Calculated properties

formula & space group & case & theory & remark & result \\
\hline
a-InGaO (In:Ga = 1:1) & - & O atom (of a hydroxyl; neighbours Ga at 1.92 Å (which has 4 O), In at 2.14 Å (5 O); H at 1.007 Å; 1.01 Å from the defect) at interstitial H (charge -1; as a hydroxyl; nearest metals Ga at 2.3 Å, Ga at 2.5 Å, In at 2.5 Å, In at 3.2 Å and In at 3.2 Å) & LAK ΔSCF on r²SCAN geometries & a learned potential made the glass; metals trap two of the electrons, and in HSE06 such forms are almost never as stable as charge +1; includes a lasting rearrangement of the glass; without the cell's charged background, about 0.2 eV higher per unit of positive charge & oxygen 1s core-level binding energy minus its mean value in the film without defects 0.94 eV \\
a-ZrO$_{2}$-coated a-Al$_{2}$O$_{3}$ & - & O atom (bonded to 4 Al at 1.75 to 2.22 Å; 3.0 Å from the defect's centre; 2.2 Å into the amorphous Al2O3 from the interface) at an O vacancy (charge +2; 3.0 Å into the amorphous Al2O3 from the interface) in a stack & PBEsol ΔSCF on HSE06 geometries & atoms' shifts narrowly missed their lab check; one small model of the interface; includes a wider rearrangement of the stack; includes this model's interface dipole & ΔBE(O 1s) vs. the interior mean of defect-free amorphous ZrO$_{2}$ 1.98 eV; initial-state part of ΔE$_{B}$(O 1s) w.r.t. the mean E$_{B}$ of interior sites in amorphous ZrO$_{2}$ with the defect absent 0.89 eV; final-state contribution to the O 1s core-level shift relative to the mean line inside defect-free amorphous ZrO$_{2}$ 1.09 eV \\
clean h-La$_{2}$O$_{3}$(0001) surface & - & O atom (bonded to Ru, and to La of the surface; one of 3 alike) of intact adsorbed RuO4, coverage 0.83 per nm² & r²SCAN ΔSCF on r²SCAN+rVV10 geometries & its lab check passed, but had no case like this; the substrate's O line converged slowly; a little less sure, as it converged slowly & O 1s CLS relative to the substrate component 1.91 eV; relaxation contribution to the O 1s chemical shift with respect to the substrate peak -1.26 eV \\
amorphous oxide with a metal composition of In:Ga:Zn = 2:3:1 & - & O atom (of a hydroxyl; neighbours Ga at 1.90 Å (which has 5 O), In at 2.22 Å (6 O), In at 2.54 Å (4 O); H at 0.977 Å; 0.98 Å from the defect) at interstitial H (charge -1; as a hydroxyl; nearest metals Ga at 2.3 Å, In at 2.7 Å, In at 2.8 Å, In at 3.1 Å and Ga at 3.2 Å) & LAK ΔSCF on r²SCAN geometries & a learned potential made the glass; it may ionize in a larger cell; metals trap two of the electrons, and in HSE06 such forms are almost never as stable as charge +1; without the cell's charged background, about 0.2 eV higher per unit of positive charge & oxygen 1s core-level binding energy minus its mean value in the film without defects 1.78 eV \\
HfO$_{2}$ on (001) silicon & - & O atom (bonded to 3 Hf at 2.00 to 2.17 Å; 3.5 Å from the defect's centre; 2.9 Å into the amorphous HfO2 from the interface) at an O vacancy with added H (charge +3; 0.5 Å into the amorphous HfO2 from the interface) in a stack & PBEsol ΔSCF on HSE06 geometries & atoms' shifts narrowly missed their lab check; one small model of the interface; includes a wider rearrangement of the stack; atoms move off their sites; the passivant doesn't stay bonded at the defect & ΔBE(O 1s) vs. the interior mean of defect-free amorphous HfO$_{2}$ 0.31 eV; initial-state part of ΔE$_{B}$(O 1s) w.r.t. the mean E$_{B}$ of interior sites in amorphous HfO$_{2}$ with the defect absent 0.41 eV; final-state contribution to the O 1s core-level shift relative to the mean line inside defect-free amorphous HfO$_{2}$ -0.10 eV \\
(0001) Al$_{0.25}$Ga$_{0.75}$N capped with Al$_{2}$O$_{3}$ & - & O atom (bonded to 4 Al at 1.88 to 2.17 Å; 2.4 Å from the defect's centre; 3.2 Å into the amorphous Al2O3 from the interface at the N face (000-1) of Al0.25Ga0.75N) at an O vacancy (charge 0; 1.7 Å into the amorphous Al2O3 from the interface at the N face (000-1) of Al0.25Ga0.75N) in a stack & PBEsol ΔSCF on HSE06 geometries & atoms' shifts narrowly missed their lab check; one small model of the interface; the glass has partly ordered; atoms move off their sites; a bond of the stack has broken & ΔBE(O 1s) vs. the interior mean of defect-free amorphous Al$_{2}$O$_{3}$ 1.27 eV; initial-state part of ΔE$_{B}$(O 1s) w.r.t. the mean E$_{B}$ of interior sites in amorphous Al$_{2}$O$_{3}$ with the defect absent 1.49 eV; final-state contribution to the O 1s core-level shift relative to the mean line inside defect-free amorphous Al$_{2}$O$_{3}$ -0.22 eV \\
a-GaZnO (Ga:Zn = 5:1) & - & hydroxyl's O at interstitial H (charge +1) & r²SCAN ΔSCF & a learned potential made the glass; without the cell's charged background, about 0.2 eV higher per unit of positive charge; some sites include a lasting rearrangement of the glass & O 1s XPS binding-energy shift from the element's mean in the defect-free film (33-site average) 1.42 eV; O 1s core-level binding energy shift relative to the O average in the defect-free film (minimum over 33 sites) 0.62 eV; XPS binding-energy shift of O 1s from the oxygen average in the defect-free film (highest value among 33 sites) 2.41 eV; O 1s BE shift vs. the defect-free film's O mean (average of the 24 sites with 2 Ga as bonded neighbors) 1.47 eV; ΔBE(O 1s) vs. the defect-free film's O mean, avg. of the 3 sites bonded to 2 Ga + 1 Zn 1.30 eV; ΔBE(O 1s) vs. the defect-free film's O mean, avg. of the 4 sites bonded to 1 Ga + 1 Zn 1.17 eV \\
alpha-aluminum(III) oxide & R-3c & (La$_{\mathrm{Al}}$ + La$_{\mathrm{Al}}$) complex, charge 0, atom: O with 4 Al at 1.89 to 2.12 Å and 1 La at 2.85 Å, 2.8 Å from the defect & r²SCAN ΔSCF & such values missed their lab check & O 1s core-level shift relative to the perfect crystal 0.27 eV; O 1s initial-state CLS vs. defect-free bulk 0.52 eV; screening contribution to the O 1s binding-energy shift with respect to the pristine crystal -0.25 eV \\
pristine Ir(111) & - & O atom (in CO; bonded to C) of reacted Co(CO)3(NO) (split into C2CoNO3 (on Ir) and CO (on Ir)), coverage 0.98 per nm² & PBEsol ΔSCF on r²SCAN+rVV10 geometries & not checked against measurements; other products may be lower & BE(O 1s) + Φ(adsorbate-free surface) − BE(O 1s, O bonded to C in Co(CO)$_{3}$(NO) gas) -2.32 eV \\
a-GaZnO (Ga:Zn = 1:1) & - & O atom (neighbours Ga at 1.84 Å (which has 4 O), Zn at 1.98 Å (4 O), Zn at 2.01 Å (3 O); 2.67 Å from the defect) at an O vacancy holding two H (charge 0; as two H on metals; the missing O was bonded to 1 Ga and 2 Zn; nearest metals Ga at 1.8 Å, Zn at 2.0 Å, Zn at 2.1 Å, Zn at 2.8 Å and Zn at 3.7 Å) & r²SCAN ΔSCF & not checked against measurements; a learned potential made the glass & oxygen 1s core-level binding energy minus its mean value in the film without defects -0.19 eV \\
monoclinic zirconium(IV) oxide & P2$_{1}$/c & (C$_{\mathrm{O}}$ + Nb$_{\mathrm{Zr}}$) complex, charge -1, on the O site with 4 Zr at 2.15 to 2.27 Å, atom: O with 2 Zr at 2.02 to 2.04 Å and 1 Nb at 2.28 Å, 2.3 Å from the defect & r²SCAN ΔSCF & such values missed their lab check & O 1s XPS chemical shift vs. the equivalent site in the defect-free crystal -0.36 eV; O 1s binding energy minus its site-averaged value in the defect-free lattice -0.58 eV; initial-state term of ΔE$_{B}$(O 1s) (defective minus perfect crystal, same site) -0.25 eV; ΔE$_{B}$(O 1s) due to final-state effects (vs. the same site in the pristine host) -0.11 eV \\
a-InGaO (In:Ga = 1:2) & - & O atom (of a hydroxyl; neighbours Ga at 1.90 Å (which has 4 O), Ga at 1.95 Å (5 O); H at 1.002 Å; 1.0 Å from the defect) at interstitial H (charge +1; as a hydroxyl; nearest metals Ga at 2.2 Å, Ga at 2.4 Å, Ga at 2.5 Å, In at 2.9 Å and Ga at 3.3 Å) & HSE06 ΔSCF on r²SCAN geometries & a learned potential made the glass; without the cell's charged background, about 0.2 eV higher per unit of positive charge & oxygen 1s core-level binding energy minus its mean value in the film without defects 1.48 eV \\